First-principles data

PBEsol+D3(BJ) gives Ag1 Ba2 Cu3 O4 in C2/m a cell volume per atom of 16.0 A^3/atom.

SCAN+rVV10 predicts that Al4 Ga1 N8 Sc3 in Cm has a calculated largest Eg near the Fermi energy of 3.492 eV and a calculated electronic gap between occupied and empty levels of 3.492 eV.